DFT results

m-HfO2, Al_Hf–Li_i, charge +1, spin 1/2, about C1 symmetry, nucleus: O with 3 Hf at 2.05 to 2.12 Å, 4.93 Å from the atom with the most spin by HSE06 hybrid DFT => smallest-magnitude principal value of the ¹⁷O hyperfine tensor -0.27 MHz, ¹⁷O HFC principal value A_ii (second largest in magnitude) -0.36 MHz, ¹⁷O HFC principal value A_ii (greatest in magnitude) -7.45 MHz, core-polarization contribution to the ¹⁷O isotropic hyperfine coupling constant 1.82 MHz
anatase TiO2 (space group I41/amd), Cr on Ti's site, charge 0, spin 1, about C2v symmetry, nucleus: O with 2 Ti at 1.90 to 1.96 Å and 1 Cr at 1.95 Å, 1.95 Å from the atom with the most spin, mean of 2 alike by HSE06 hybrid DFT => smallest-magnitude principal value of the ¹⁷O hyperfine tensor 0.34 MHz, ¹⁷O HFC principal value A_ii (second largest in magnitude) 0.95 MHz, ¹⁷O HFC principal value A_ii (greatest in magnitude) 5.71 MHz, core-polarization contribution to the ¹⁷O isotropic hyperfine coupling constant 0.95 MHz